formula & symmetry & system & method & remark & result & measured \\
\hline
TiRa4As4 & P-43n & - & r²SCAN+rVV10 & - & shear modulus 17 GPa; Young's modulus 45 GPa & - \\
TiSb (titanium monoantimonide) & P213 & - & r2SCAN & - & density 7.18 g/cm³; cohesive energy 4.15 eV/atom; states at Fermi level 0.528 per eV per atom & - \\
olivine magnesium orthosilicate & - & substitutional thallium impurity at the silicon site & the study of a defect (r²SCAN, against HSE06's band edges) & - & defect's formation energy in mid-gap, under the growth that favours it 2.20 eV & - \\
NiCo2Ge2(001) & Pmma & - & r2SCAN & - & surface energy 1.65 J/m² & - \\
Ti2Si3 & Fmmm & - & PBEsol & - & density 4.15 g/cm³; energy above competing phases 98 meV/atom; states at Fermi level 0.22 per eV per atom & - \\
ScLi3O3 & R-3 & - & r²SCAN+rVV10 & - & density 2.84 g/cm³; energy above competing phases 51 meV/atom; cohesive energy 5.20 eV/atom & - \\
Mn3NiCu2O8 & R-3m & - & r2SCAN & - & density 5.69 g/cm³; energy above competing phases -7 meV/atom; cohesive energy 4.82 eV/atom & - \\
Mn2CoSn & Imm2 & - & r2SCAN & - & density 7.91 g/cm³; energy above competing phases 142 meV/atom; cohesive energy 3.64 eV/atom; states at Fermi level 0.56 per eV per atom & - \\
SnSr2Se4 & Ama2 & - & an optimally tuned hybrid (PBE-based) & - & tuned share of exact exchange at short range 34.8 %; spread of the Wannier function that it's tuned on 2.43 Å² & - \\
Ni2Zr2Si3(010) & Cmcm & NSP calculation & r2SCAN & - & surface energy 1.45 J/m² & - \\
Ir2FeTh(112) & P4/mmm & - & r2SCAN & - & surface energy 1.06 J/m² & - \\
zinc-blende aluminum phosphide & - & - & r2SCAN & - & electronic permittivity by r2SCAN 7.32 & electronic permittivity 7.54 \\
chalcopyrite CuBSe2 & - & - & PBEsol & - & shear modulus 53 GPa; Young's modulus 136 GPa & - \\
GaMgLiF6 & P42nm & gap: HSE06, wavelength: 589, thickness: 500 & r²SCAN+rVV10 with independent particles and HSE06's gap, at long wavelengths & - & long-wave refractive index by independent particles 1.42; long-wave birefringence by independent particles 0.018 & - \\
ordered Mg0.5Cd0.5O & R-3m & beryllium in an interstitial position & r2SCAN & may include the filling of a band & binding energy of one added Be atom -1.44 eV & - \\
Sc4Ba3O9(02-27) & R-3 & - & r2SCAN & - & surface energy 1.14 J/m² & - \\
perovskite calcium zirconium sulfide & Pnma & - & r2SCAN & - & formation energy -2.04 eV per atom & - \\
PdTe4 & C2/m & - & rev-vdW-DF2 & - & volume 30.3 Å³ per atom & - \\
TeO2 (tellurium dioxide) & P212121 & - & r²SCAN+rVV10 & - & formation energy -1.12 eV per atom & TeO2 (P41212): formation enthalpy -77.75 kcal/mol (298 K) \\
TcGa20Sc11O48 & F222 & - & r²SCAN0 & - & computed band gap 4.49 eV & - \\
Zr3Ba8Sb4O24 & I4/mmm & - & HSE06 & - & least vertical distance from the electrons' band to the next, near its edge, in HSE06, up to 5 eV 0.57 eV & - \\
GaZn2O2N & Cmc21 & copper in an interstitial position & the study of a defect (r²SCAN, against HSE06's band edges) & - & defect's formation energy in mid-gap, under the growth that favours it 2.83 eV; interstitial's formation energy in mid-gap, from its element 2.45 eV & - \\
GaInCu2Se4(110) & I-4 & - & r2SCAN & - & surface energy 0.42 J/m² & - \\
NiNb48Si15(1-10) & P1 & NSP calculation & r2SCAN & - & surface energy 2.20 J/m² & - \\